DFT results

r2SCAN+rVV10 predicts that Ta(NMe2)5 adsorbed on bare GaN(10-10) (coverage 0.55 per nm², intact) (remark: at best metastable, as a reacted form is lower in r2SCAN+rVV10) has a shortest Ta-N bond length between adsorbate and surface of 2.21 Å, a shortest N-Ga bond length between adsorbate and surface of 2.01 Å, a maximum change in Ta–N bond length upon adsorption of 0.363 Å, a maximum change in C–N bond length upon adsorption of 0.043 Å and a maximum change in C–H bond length upon adsorption of 0.013 Å.